Computed values

[SCAN+rVV10] Hf2VC in P63/mmc (remark: doubtful: it includes the strain energy of another functional's geometry): E_f = -0.34 eV/atom
[r2SCAN] Sn5SSe4 in C2/m, on the lattice of Pb5SSe4: calculated energy gap = 0.00 eV
[r2SCAN-L] Ag3As in Pmmn: atomic volume = 18.2 Å3/atom
[PBEsol] cubic Cu4PdZn3 in Im-3m: bulk modulus = 149 GPa
[AM05+SOC] LiNiBr4 in I-4: magnetization M = 0.00 Bohr magnetons per atom
[r2SCAN] orthorhombic AlB2N3 in Cmc2_1, +2% biaxial strain in the (001) plane: calculated direct band gap = 4.894 eV
[PBEsol] HgPbF6 in R-3, on the lattice of HgSnF6 (remark: without LO-TO splitting): maximum zone-center phonon frequency (no LO-TO splitting) = 499 cm⁻¹
[PBEsol] orthorhombic Mg5S3Te2 in Imm2: E_f = -1.15 eV/atom
[TM] AsP in P-3m1, at 6 GPa: electronic DOS in a window of about ±0.2 eV centered on the Fermi energy = 0.164 states/eV per atom, mean Fermi velocity ⟨vF⟩ = 8.687 10⁵ m/s
[HSE06] trigonal MoSSe3Sn in P3m1: electronic DOS in a window of about ±0.2 eV centered on the Fermi energy = 0.223 states/eV per atom
[LAK] monoclinic Pd5Sn in C2/m: electronic DOS in a window of about ±0.2 eV centered on the Fermi energy = 0.479 states/eV per atom
[HSE06] cubic CoFeSiW in F-43m, on the lattice of NbFeCoSi: electronic DOS in a window of about ±0.2 eV centered on the Fermi energy = 0.315 states/eV per atom, spin polarization ratio near the Fermi energy = 82.66 %, maximum local spin moment = 1.892 Bohr magnetons
[PBEsol] hexagonal CeHSe in P6_3/mmc: electronic DOS in a window of about ±0.2 eV centered on the Fermi energy = 2.148 states/eV per atom, spin polarization ratio near the Fermi energy = 93.06 %, maximum local spin moment = 0.796 Bohr magnetons
[LAK] cubic Al2InSn in Fm-3m (remark: doubtful): electronic DOS in a window of about ±0.2 eV centered on the Fermi energy = 0.412 states/eV per atom, mean Fermi velocity ⟨vF⟩ = 13.55 10⁵ m/s
[HSE12s] orthorhombic C3HfTiW in Imm2: calculated energy gap = 0.00 eV
[vdW-DF2] orthorhombic Al2EuNiZn in Fmm2: magnetization M = 1.38 Bohr magnetons per atom
[r2SCAN] BaAl2SiSn in P3m1: atomic volume = 27.0 Å3/atom
[PBEsol] hexagonal TiZn3 in P6_3/mmc: calculated energy gap = 0.00 eV
[LDA] orthorhombic CoNi2PtTi2Zn2 in C222: E_f = -0.54 eV/atom
[HSE06] cubic AlMgPdPt in F-43m: electronic DOS in a window of about ±0.2 eV centered on the Fermi energy = 0.308 states/eV per atom, mean Fermi velocity ⟨vF⟩ = 10.72 10⁵ m/s, polycrystalline shear modulus in the Voigt-Reuss-Hill approximation = 33.47 GPa, modulus of elasticity (Hill average) = 93.36 GPa, C11 = 159.2 GPa, C12 = 142.2 GPa
[HSE06] rhombohedral C2Zr3 in R-3m: calculated energy gap = 0.00 eV
[HSE06] rhombohedral C2N2Nb3V in R-3m (remark: doubtful: it includes the strain energy of another functional's geometry): E_f = -0.82 eV/atom
[r2SCAN+rVV10] SnPb4SeTe4 in C2/m (remark: doubtful: it includes the strain energy of another functional's geometry): mixing energy relative to Pb5SeTe4 and Sn5SeTe4 in the C2/m structure = -1.038 meV atom⁻¹
[r2SCAN+SOC] rhombohedral BiSbZr2 in R3m, -2.25% uniaxial strain along [0001]: electronic DOS in a window of about ±0.2 eV centered on the Fermi energy = 0.284 states/eV per atom, mean Fermi velocity ⟨vF⟩ = 2.829 10⁵ m/s